SiOCH, modeled as methylated amorphous SiO₂ with 2.8 Si-CH₃ and 1.4 OH per nm², reaction Ru(tmm)(CO)3 → Ru(tmm)(CO)2* + CO (Ru(tmm)(CO)3 = tricarbonyl(trimethylenemethane)ruthenium) at a full inhibitor layer of butyltrihydroxysilane (bound by Si(nBu)(OH)3 → SiC4H11O3* + H*; 2.8 per nm²), 1.45 nm² supercell, gas pressure 10 Pa by transition-state theory on rev-vdW-DF2//r2SCAN+rVV10 (remark: not checked against measurements; a surface atom is drawn up, over an unknown barrier; an unconfirmed saddle; one patch of a glass that a learned potential made; the slab may have a lower form; with estimated vibrations) -> log10 of the site-normalised net rate (s⁻¹) at 150 °C, parallel reactions not considered -21.2, log10 of the site-normalised net rate (s⁻¹) at 250 °C, parallel reactions not considered -17.3, log10 of the site-normalised net rate (s⁻¹) at 350 °C, parallel reactions not considered -14.6
amorphous Si₃N₄ with surface densities of 4.3 NH₂ and 4.3 NH per nm², reaction Ru(chd)(CO)3 → RuC9H8O3(NH2)* (in which the surface's Si-N bond parts, with what it took from the surface in brackets; Ru(chd)(CO)3 = tricarbonyl(1,3-cyclohexadiene)ruthenium) at a full inhibitor layer of acetylacetone (enol) (bound by Hacac + NH2* → C5H7O2* + NH3; 3.4 per nm²), 1.16 nm² supercell, gas pressure 10 Pa by transition-state theory on ωB97M-V//r2SCAN+rVV10 (remark: not checked against measurements; from a constrained structure, not a true saddle; its edge-sharing tetrahedra may be unusually reactive; one patch of a glass that a learned potential made; the final products' energy is unknown; the slab has a lower form; with estimated vibrations) -> log10 of the site-normalised net rate (s⁻¹) at 150 °C, parallel reactions not considered -49.7, log10 of the site-normalised net rate (s⁻¹) at 250 °C, parallel reactions not considered -40.8, log10 of the site-normalised net rate (s⁻¹) at 350 °C, parallel reactions not considered -34.7